Calculated properties

CdNi4Sc (F-43m) by r²SCAN => Drude plasma energy ħΩ_p 3.85 eV, rms band velocity at the Fermi level 3.52 ×10⁵ m/s, λ × ρ0 12.1 ×10⁻¹⁶ Ω m²
Cs2SnSb (Pmc21) by r2SCAN+rVV10 => n(Cs 5p) per atom summed over filled states 6.0, occupied Cs 5p band center relative to the valence band maximum -10.48 eV, n(Sn 5s) per atom summed over filled states 1.7, occupied Sn 5s band center relative to the valence band maximum -6.99 eV, n(Sn 5p) per atom summed over filled states 2.7, occupied Sn 5p band center relative to the valence band maximum -2.57 eV
NbPd14Sb (P4/mmm) by r²SCAN => color coordinate L* 85, a* (CIELAB colour) 0.00, CIE 1976 b* coordinate 3, chroma C* 3
FNa3O10P2Ti2 (Fmm2) by r²SCAN => average atomic basin volume of sodium from Bader analysis 8.8 Å³, average atomic basin volume of titanium from Bader analysis 7.1 Å³, average atomic basin volume of phosphorus from Bader analysis 2.7 Å³, average atomic basin volume of oxygen from Bader analysis 15.8 Å³, average atomic basin volume of fluorine from Bader analysis 12.1 Å³
BiCoO6Rh (P312) by r2SCAN+U => unscreened Drude plasma energy 2.10 eV, lowest of the three principal unscreened plasma energies 1.58 eV, lowest plasmon excitation energy 1.76 eV, optical transparency window width ΔE above the plasmon 0.00 eV, solar absorptance of an opaque sample 61 %, light transmittance τv of a 10 nm layer 70 %
Ca2Ga3InZn4 (P-4m2) by r²SCAN => n(Zn 3d) per atom summed over filled states 10, Zn 3d-band center vs. EF (occupied states) -7.53 eV, n(In 5s) per atom summed over filled states 1.3, In 5s-band center vs. EF (occupied states) -5.81 eV, n(In 5p) per atom summed over filled states 2.8, In 5p-band center vs. EF (occupied states) -3.21 eV
weberite-type La3O7Ta by r²SCAN => average net Bader charge per La atom 2.16 e, average net Bader charge per Ta atom 3.01 e, average net Bader charge per O atom -1.35 e
HfK3Np2S6 (C2/m) by r2SCAN+rVV10 => ΔEf -1.84 eV atom⁻¹
VBr2 (R-3m) by r2SCAN+U+rVV10 => n(V 3d) per atom summed over filled states 3.7, occupied V 3d band center relative to the valence band maximum -0.92 eV, n(Br 4p) per atom summed over filled states 5.4, occupied Br 4p band center relative to the valence band maximum -3.33 eV
NaAu(IO3)4 (P21/c) by r²SCAN => n(Au 5d) per atom summed over filled states 8.8, occupied Au 5d band center relative to the valence band maximum -3.26 eV, n(I 5p) per atom summed over filled states 2.3, occupied I 5p band center relative to the valence band maximum -5.02 eV, n(O 2p) per atom summed over filled states 4.9, occupied O 2p band center relative to the valence band maximum -2.35 eV
As2FeLa6 (P-62m) by r2SCAN+rVV10 (remark: metallic, and in good metals electrons carry most of the heat) => bulk-to-shear modulus ratio 2.01, longitudinal sound velocity 3.43 km/s, vt 1.88 km/s, average sound speed v_avg 2.09 km/s, Debye temp. 206 K, amorphous limit of the lattice thermal conductivity 0.44 W/m-K
C9H21O4P (P63) by r2SCAN+rVV10 => volume per atom 7.9 Å^3/atom
O6TaTeTl (P312) by r²SCAN => Te-site Vzz 0.29 ×10²¹ V/m², η of the EFG at Te 0.00, O-site Vzz 9.27 ×10²¹ V/m², η of the EFG at O 0.20, magnitude of the O quadrupole coupling constant 5.74 MHz, highest NQR transition frequency for O 1.71 MHz
AgNiZn4 (C2/m) by r²SCAN => B0 116 GPa
CaIrO6Rh (P-31c) by r2SCAN shifted to the HSE06 gap => calculated absorption onset energy minus bandgap 0.03 eV, photon energy hν at the 10 per micron onset of direct absorption 0.89 eV, α at 589 nm (direct transitions only) 45 per μm, photovoltaic efficiency limit of a 0.5 μm film from direct optical transitions 27.1 %
As2La4PS (P2/m) by r2SCAN+rVV10 => Re(ε) at 633 nm 9.2, imaginary dielectric function ε2(633 nm) 5.9